compound & symmetry & case & theory & remark & net spin magnetisation per cell [Bohr magnetons] & maximum atom-resolved spin moment [Bohr magnetons] \\
\hline
Ir$_{2}$Ca$_{3}$Ge$_{4}$ & C2/m & iron substitutional on iridium, 1 in 8 & vdW-DF2 & doubtful & 0.050 & 0.061 \\